trigonal In7GaTe2Se6 (P3m1, No. 156), V_In⁰ defect (site 6 of 7), 48-atom cell; r²SCAN+rVV10 (remark: doubtful); net spin magnetisation per cell: 0.333 μ_B; largest single-site spin moment (m_max): 0.024 μ_B
TiNb2C (P63/mmc), (10-10) surface, 5.3 Å film; r²SCAN+SOC (remark: doubtful: it includes the strain energy of another functional's geometry); surface energy γ: 2.52 J/m^2
trigonal ordered Sn0.3125Ge0.625Si0.0625 (P3m1, No. 156), V_Ge⁰ defect (site 8 of 10), 48-atom cell, from the pure elements; HSE06 (remark: doubtful: it includes the strain energy of another functional's geometry); defect formation energy: 1.81 eV
A15 Mo3Al (Pm-3n), Fe substituting for Mo, 8.33% Fe; HSE06; DOS within ~0.4 eV of E_F: 0.405 states/eV per atom
InAl2P3 (R3); HISS; calculated maximum gap around the Fermi energy: 2.774 eV; calculated electronic gap between occupied and empty levels: 2.774 eV
monoclinic Ag2Te2Se (C2/m, No. 12); MACE-MPA-0 (machine-learned potential); bulk modulus: 49 GPa
BaMgAu (P-6m2), K substituting for Ba, 1 in 8; r²SCAN+SOC; substitution energy: 0.86 eV
tetragonal Ta2NbSi2 (P4/mbm, No. 127), (100) face, 6.7 Å film; PET-OMAD-S (machine-learned potential); surface energy γ: 2.68 J/m^2
trigonal SrY2S3 (P-3m1, No. 164); SevenNet-l3i5 (machine-learned potential); lowest ω_opt(Γ) (< 0 if imaginary): 91.65 cm-1
orthorhombic Sc2HfS4 (Cmmm, No. 65), V_S⁰ defect (4-fold site), 28-atom cell, from the pure elements; vdW-DF-C09 (remark: doubtful: it includes the strain energy of another functional's geometry); defect formation energy: 4.80 eV
tetragonal Nb4CoAs (P4/mcc, No. 124), (101) face, 5.9 Å film; vdW-DF-C09; work function φ: 3.73 eV
orthorhombic ordered W0.2Mo0.8Ge2 (Fmmm, No. 69); PBEsol; θ_D from the mean sound velocity: 520.1 K
tetragonal Cr5P4 (I4/m, No. 87), Fe_Cr defect (12-fold site), 1 in 15; PBEsol; unit-cell parameter a: 8.688 Å; unit cell dimension c: 2.932 Å; ⟨d⟩ from the doped site to its 12 NNs: 2.510 Å; volumetric strain based on volume per atom: -0.200 %
tetragonal PuOF (P4/nmm, No. 129), (100) face, 7.8 Å film; HSE06; largest single-site spin moment (m_max): 4.273 μ_B
tetragonal WRu2Zn (P4/mmm, No. 123), (110) face, 4.3 Å film; r2SCAN; DOS within ~0.2 eV of E_F: 0.928 states/eV per atom
baddeleyite-type TaNO, Te_Ta defect, 12.5% Te; HSE06; calculated maximum gap around the Fermi energy: 1.616 eV; calculated electronic gap between occupied and empty levels: 0.000 eV; vs experiment: undoped TaNO (P21/c): band gap = 2.5 eV (approximate value)